Hf5Fe4Pd (P4/mmm), (101) surface, 12.1 Å film; PBEsol; E_vac − E_F 4.03 eV
Mg2Y3Ag (P4/mmm), neutral Mg-on-Y antisite (14-fold site), 24-atom cell, from the pure elements; PET-OMat-S (machine-learned potential); ΔE_f 0.35 eV